Calculated properties

r2SCAN+U predicts that Ba3NiNb2O9 (space group P-3m1) has a volume of 13.6 Å³ per atom.

HSEsol gives Cu2ZnHfTe4 (space group P-42m) a volume of 27.4 Å³ per atom.

r2SCAN+rVV10 gives NaAg4S2I (space group Cm) a volume of 22.0 Å³ per atom.

DFT (r2SCAN) predicts that La2LuSi2 (space group P4/mbm) has a volume of 26.3 Å³ per atom.